Calculated properties

Within PBEsol, tetragonal Cu1 In1 Sn1 in P4/nmm is found to have a density of electronic states g(E) within roughly 0.2 eV on either side of the Fermi level of 0.393 states/eV per atom, a Voigt–Reuss–Hill shear modulus of 26.10 GPa, a modulus of elasticity (Hill average) of 69.75 GPa, an elastic modulus C11 of 104.4 GPa, an elastic modulus C12 of 60.49 GPa and an elastic modulus C13 of 49.01 GPa.
Within MACE-MPA-0 (machine-learned potential), orthorhombic Hf4 N3 O1 in Cmmm (remark: without LO-TO splitting) is found to have a highest optical phonon frequency at Γ of 499 1/cm.
monoclinic Hf2 Se3 Te1 in Cm (at 4 GPa) was studied in rev-vdW-DF2, where its density of electronic states g(E) within roughly 0.2 eV on either side of the Fermi level equals 0.135 states/eV per atom.
Within r2SCAN, monoclinic Ba2 Bi3 in C2/m is found to have a density of electronic states g(E) within roughly 0.4 eV on either side of the Fermi level of 0.405 states/eV per atom and a largest normal-mode wavenumber at the simulation cell's Brillouin-zone center of 105.0 1/cm.